PdSe (space group P42/mmc)
functional: DFT (PBEsol)
density of states within about 0.2 eV of the Fermi energy: 0.353 states/eV per atom
average Fermi velocity: 2.448 10⁵ m/s
isotropic shear modulus μ (Hill approximation): 11.92 GPa
E_Hill: 34.24 GPa
elastic stiffness c11: 112.8 GPa
elastic stiffness c12: 51.64 GPa

NbTa2O6 (space group P-3m1)
functional: PBE+U
density of states within about 0.2 eV of the Fermi energy: 0.559 states/eV per atom

AuInSe2 (space group I4/mcm), on the lattice of TlInSe2
functional: DFT (r2SCAN)
remark: doubtful
density of states within about 0.2 eV of the Fermi energy: 0.149 states/eV per atom

InBSb2 (space group Pmma)
functional: DFT-LDA
density of states within about 0.2 eV of the Fermi energy: 0.336 states/eV per atom

Cs2MnFeS4 (space group Imm2), -2% biaxial strain parallel to (001)
functional: optB88-vdW
remark: not the ground state; doubtful
density of states within about 0.2 eV of the Fermi energy: 0.293 states/eV per atom
spin polarization near EF: 2.29 %

Co2InSb (space group P2_1)
functional: DFT (r2SCAN)
remark: doubtful: the average over energy may be far from the value at the Fermi level itself, and can even change the other way
density of states within about 0.2 eV of the Fermi energy: 0.562 states/eV per atom

HfPdSe4 (space group P2/m), constrained to the HfPdTe4 lattice
functional: rVV10
density of states within about 0.2 eV of the Fermi energy: 0.338 states/eV per atom

BaCrSb2 (space group I4/mmm), +1.5% [001] uniaxial strain
functional: DFT (r2SCAN)
density of states within about 0.2 eV of the Fermi energy: 0.627 states/eV per atom
largest single-site spin moment (m_max): 3.745 μB

LaLi2Al3 (space group P6/mmm)
functional: DFT (PBE)
density of states within about 0.2 eV of the Fermi energy: 0.391 states/eV per atom

W4BS (space group I-4m2)
functional: DFT (PBEsol)
density of states within about 0.2 eV of the Fermi energy: 0.633 states/eV per atom

MoPt (space group P-6m2), -1% biaxial strain parallel to (0001)
functional: DFT (r2SCAN)
density of states within about 0.2 eV of the Fermi energy: 0.702 states/eV per atom
average Fermi velocity: 6.058 10⁵ m/s

B2 ZrRu (space group Pm-3m)
functional: RPBE
density of states within about 0.2 eV of the Fermi energy: 0.322 states/eV per atom
average Fermi velocity: 6.376 10⁵ m/s

TiMoTe4 (space group P-6m2)
functional: DFT-LDA
density of states within about 0.2 eV of the Fermi energy: 0.352 states/eV per atom

Tb3Al (space group Pm-3m), -1% [111] uniaxial strain
functional: rSCAN
density of states within about 0.2 eV of the Fermi energy: 0.777 states/eV per atom
average Fermi velocity: 2.242 10⁵ m/s
spin polarization near EF: 6.71 %
largest single-site spin moment (m_max): 6.093 μB

SrRuO3 (space group I4/mcm), -0.75% [100] uniaxial strain
functional: DFT (PBEsol)
density of states within about 0.2 eV of the Fermi energy: 0.530 states/eV per atom
spin polarization near EF: -19.88 %
largest single-site spin moment (m_max): 0.863 μB
strain energy per atom: 0.422 meV/atom
uniaxial stress (tension positive): -1.409 GPa
measured: unstrained SrRuO3 (perovskite, Pnma): ordered moment = 1.4 μB (for Ru, neutron diffraction)

AuCdSb3 (space group I4mm)
functional: DFT (PBE)
remark: doubtful
density of states within about 0.2 eV of the Fermi energy: 0.495 states/eV per atom